{"compound": "bare Ru(0001)", "system": "reaction [C2H3O2]* + MoCl5 → Cl* + [C2H3O2]MoCl4* at a full inhibitor layer of acetic acid (bound by AcOH → C2H3O2* + ½ H2; 7.6 per nm²), less one molecule per cell,, 1.57 nm² cell, gas at 10 Pa", "method": "transition-state theory on rev-vdW-DF2//r2SCAN+rVV10", "remark": "not checked against measurements; from a constrained structure, not a true saddle; the adsorbed precursor is ionized, so this holds only at about one per cell; the product can fall back, so it assumes a further step that takes 1 s; the top may be a constrained point on the way into the layer; with estimated vibrations", "log10 of the site-normalised net rate (s⁻¹) at 250 °C, parallel reactions not considered": 2.1, "log10 of the site-normalised net rate (s⁻¹) at 400 °C, parallel reactions not considered": -0.7, "log10 of the site-normalised net rate (s⁻¹) at 550 °C, parallel reactions not considered": -3.1}